Calculated properties

compound & space group & system & method & remark & result \\
\hline
HgCd4SeTe4 & R3m & - & r²SCAN & - & lattice constant a 4.583 Å; lattice constant c 56.02 Å; density 6.060 g/cm³; mean distance to the nearest neighbour 2.783 Å; shortest distance from Te to its first shell of neighbours 2.821 Å; longest distance from Te to its first shell of neighbours 2.844 Å \\
ZrNbMoP3 & R3 & - & HSE06 & without LO-TO splitting & highest zone-center phonon frequency 400 cm-1 \\
Sr4GeTe5 & I4/mmm & - & sX-LDA & - & calculated band gap 1.4 eV \\
Ta4P4Te3Se & C2 & - & r²SCAN & - & density 9.386 g/cm³; mean distance to the nearest neighbour 2.654 Å; lattice constant a 6.225 Å; lattice constant b 12.81 Å; lattice constant c 6.223 Å; β of the conventional cell 111.0 ° \\
In4NP2As & Pmm2 & - & PET-OMAD-S (machine-learned potential) & without LO-TO splitting & highest zone-center phonon frequency 398 cm-1 \\
Hf2Ru6B & Fm-3m & - & HSE06 & - & formation energy -0.5 eV/atom \\
Ba3La & I4/mmm & - & rMS-RPBEl & - & density of states within about 0.2 eV of the Fermi level 1.993 states/eV per atom; mean Fermi velocity 2.454 10⁵ m/s \\
In4NSb3 & P3m1 & - & HSE06 & - & formation energy 0.2 eV/atom \\
boron subarsenide & R-3m & - & PBEsol & - & volume 9 Å³/atom \\
spinel cadmium aluminum oxide & Fd-3m & sheared by +3% between the [110] and [001] axes & G0W0+BSE & - & refractive index at 589 nm with excitons 1.879 \\
Pb2Sn2CdTe5 & P3m1 & - & r²SCAN & - & volume 35 Å³/atom \\
LaYAl2 & Amm2 & - & SevenNet-l3i5 (machine-learned potential) & - & formation energy -0.4 eV/atom \\
TaWCo4 & Cmmm & with the lattice vectors of TaWMo4 & r²SCAN & - & net magnetic moment 1.2 μB/atom \\
InAl2P2Bi & Cm & - & r²SCAN & - & density 4.782 g/cm³; mean distance to the nearest neighbour 2.457 Å; lattice constant a 13.70 Å; lattice constant b 4.162 Å; lattice constant c 5.907 Å; β of the conventional cell 114.9 ° \\
HgZn3SeTe3 & R3m & - & HSE06 & - & volume 29 Å³/atom \\
CdHg2MnS4 & Cm & - & TASK & not the ground state & net magnetic moment 0.6 μB/atom \\
MgHfAuZn & F-43m & - & LDA & - & volume 17 Å³/atom \\
Ta2Al3Sn & Fmmm & - & vdW-DF-cx & - & density of states within about 0.4 eV of the Fermi level 0.419 states/eV per atom \\
Rh3Pt & I4/mmm & - & r²SCAN & - & density of states within about 0.2 eV of the Fermi level 1.430 states/eV per atom; mean Fermi velocity 4.386 10⁵ m/s; Drude plasma energy (mean over directions) 8.911 eV; Drude plasma energy (in the basal plane) 9.077 eV; Drude plasma energy (along c) 8.568 eV; resistivity times mean free path, ρλ (mean over directions) 3.664 10⁻¹⁶ Ω m² \\
C49 titanium disilicide & Cmcm & - & AM05 & - & density of states within about 0.2 eV of the Fermi level 0.258 states/eV per atom \\
LuGaB2O6 & R-3 & - & LDA & - & formation energy -2.9 eV/atom \\
GaAl5N6 & P3m1 & -2% uniaxial strain parallel to [0001] & HSE06 & - & calculated smallest direct gap 4.787 eV \\
Zn5S2Te3 & Imm2 & - & r2SCANh & - & calculated smallest direct gap 1.919 eV \\
NbV2C & Cmcm & - & HSE06 & - & volume 12 Å³/atom \\